MS2 gives Ga5N3Se3 (space group Pmm2) a N(E) within ~0.4 eV of EF of 0.061 states/eV per atom.
r²SCAN predicts that gallium at the aluminum position in Al2ZnW (space group I4/mmm) (1 out of 18) has a substitution energy E_sub of 0.33 eV.
TM predicts that Zr3S3Se2Te (space group P3m1) has a N(E) within ~0.4 eV of EF of 0.253 states/eV per atom.
PBEsol+SOC gives AlNiCoNb (space group F-43m) a N(E) within ~0.2 eV of EF of 0.994 states/eV per atom, a largest atomic spin magnetic moment of 0.549 μ_B and a magnitude of the largest atomic orbital magnetic moment of 0.027 μ_B.
PBEsol+D3(BJ) gives a (10-10) surface slab of BiSrNa (≈7-Å-thick layer with the outermost Sr substituted by Ba, indices in the ordered crystal's lattice basis) a calculated minimum direct band gap of 0.351 eV.
HSE gives the (100) surface of Fe4Pt2Pd2Ni (space group C2/m) (10.7 Å film) a magnetic moment per atom of 1.76 Bohr magnetons per atom.
When FeNi3 (Pm-3m) is measured, the ordered moment is 2.97 μB (Cu3Au type (L1_2), for Fe, 298 K, neutron diffraction and magnetization). r²SCAN gives L12 FeNi3 a N(E) within ~0.4 eV of EF of 0.611 states/eV per atom, a spin polarisation near the Fermi level of -62.25 % and a largest atomic spin magnetic moment of 3.140 μ_B.
DFT-LDA predicts that a neutral arsenic vacancy defect (next to 4 B) in InB5P3As3 (space group Cm) (36-atom host supercell) has a N(E) within ~0.4 eV of EF of 0.175 states/eV per atom.
HSE predicts that a (11-20)-oriented surface of Pd2Co5Fe (space group P3m1) (d_slab = 5.1 Å) (remark: doubtful: it includes the strain energy of another functional's geometry) has an E_surf of 1.51 J/m^2.
PET-MAD-S 1.6 (machine-learned potential) predicts that a neutral native germanium interstitial in PdIr3Ca2Ge4 (space group P-4m2) (30-site supercell, all Δμ = 0 relative to the elemental phases) has a formation enthalpy of 2.15 eV.
HISS+SOC predicts that a (001)-oriented surface of Ruddlesden-Popper Cd2Rb3Cl7 (d_slab = 13.1 Å) (remark: doubtful: it includes the strain energy of another functional's geometry) has an E_surf of 0.10 J/m^2.
HSE predicts that hafnium at the niobium position in CuRuNb (space group I4mm) (1 out of 9) has a N(E) within ~0.4 eV of EF of 0.169 states/eV per atom.
WC predicts that SrSiBi2O8 (space group P-3) has an E_f of -1.49 eV/atom.
PBEsol+SOC gives As substituting for S in LaSAt (space group R-3m) (1 in 8) (remark: doubtful: the moment doesn't fit the electron count, so bands are partly filled on this k-mesh) a net spin magnetic moment per cell of 0.887 μ_B, a largest atomic spin magnetic moment of 0.207 μ_B and a magnitude of the largest atomic orbital magnetic moment of 0.022 μ_B.
SOGGA predicts that Au4Ag2Pt9 (space group P-1) has a N(E) within ~0.4 eV of EF of 0.913 states/eV per atom.
DFT-LDA predicts that sulfur at the phosphorus position (next to 2 Ga and 2 In) in ordered In0.375Ga0.625P0.25Sb0.75 (space group Pmm2) (1 out of 4) (remark: doubtful: it includes the strain energy of another functional's geometry) has a substitution energy E_sub of -0.37 eV.
r²SCAN predicts that a free-standing 2D crystal of ordered MoS0.6Se1.4 (space group Cm) (1-layer) (remark: doubtful) has an electron affinity of 4.13 eV.
HSE predicts that ordered Hf0.5Ti1.5V3Mo2 (space group Cm) has an E_f of 0.04 eV/atom.
GGA-PBEsol gives a neutral C vacancy (next to 2 Ta and 4 Zr) in Zr2Ta2WC5 (space group C2/m) (30-atom cell, from the pure elements) a formation enthalpy of 0.49 eV.
GGA-PBEsol predicts that antimony at the niobium position (5-fold site) in Nb4BaO6 (space group Cmmm) (1 out of 12) has a N(E) within ~0.4 eV of EF of 0.266 states/eV per atom.
r²SCAN predicts that a (101)-oriented surface of ordered Mg0.2Zn0.8Zr (space group P4/mmm) (d_slab = 6.5 Å) has an E_surf of 1.78 J/m^2.
PBEsol+DMFT gives VHf3N (space group Cmcm) a largest long-lived d-shell local moment in the paramagnetic state of 1.093 μ_B, a max. instantaneous d moment of 2.168 μ_B and a quasi-particle mass in units of the bare band mass of 1.621.
r²SCAN gives gallium at the tin position in strontium orthostannate (Sr2SnO4) (space group P42/ncm) (1 out of 4) a net spin magnetic moment per cell of 1 μ_B and a largest atomic spin magnetic moment of 0.238 μ_B.
PET-MAD-S 1.6 (machine-learned potential) gives neutral antisite aluminum on the lanthanum sublattice in Al4InZn3La2 (space group P-4m2) (30-site supercell, all Δμ = 0 relative to the elemental phases) a formation enthalpy of 3.19 eV.